{"formula": "OH-terminated amorphous SiO2 (4.1 OH nm⁻²)", "case": "reaction C3H9Si* + NH3 → C3H11NSi + H* at a full inhibitor layer of (dimethylamino)trimethylsilane (bound by SiMe3(NMe2) + H* → SiC3H9* + C2H7N; 2.8 per nm²), slab cell with a surface area of 1.45 nm²", "xc": "r2SCAN+rVV10", "remark": "one patch of a glass that a learned potential made; the slab has a lower form", "partial charge of the reacting O atom at the transition state from Bader analysis [e]": -1.61, "partial charge of the reacting Si atom at the transition state from Bader analysis [e]": 3.00, "partial charge of the reacting N atom at the transition state from Bader analysis [e]": -1.29, "partial charge of the reacting H atom at the transition state from Bader analysis [e]": 0.44}